Be2Cu7Y4Si7 (P4mm)
functional: GGA-PBE
formation energy: -0.53 eV/atom

ScMgS2 (R-3m)
functional: r²SCAN
formation energy: -1.81 eV/atom

ZrNaNSe (Pmmn)
functional: r²SCAN
formation energy: -1.67 eV/atom

MnRbClF4 (P4/mmm)
functional: r2SCAN+U
formation energy: -2.38 eV/atom

NiK2Cl6 (P4/mmm)
functional: r2SCAN+rVV10
formation energy: -1.40 eV/atom

arsenopyrite (FeAsS)
functional: r²SCAN
formation energy: -0.36 eV/atom

LaF3 (Fm-3m)
functional: GGA-PBE
formation energy: -3.96 eV/atom
measured: LaF3 (P-3c1): formation enthalpy -1699 kJ/mol, or -4.402 eV/atom

Pt2NiCo (P4/mmm)
functional: r2SCAN+rVV10
formation energy: -0.14 eV/atom

MoNbSr2O6 (P4/mbm)
functional: r2SCAN+rVV10
formation energy: -2.96 eV/atom

BaAl2Se4 (Cccm)
functional: r²SCAN
formation energy: -1.53 eV/atom

SnWO3 (P-1)
functional: r2SCAN+rVV10
formation energy: -1.80 eV/atom

RbLi2AuSi4 (Pmmn)
functional: r2SCAN+rVV10
formation energy: -0.14 eV/atom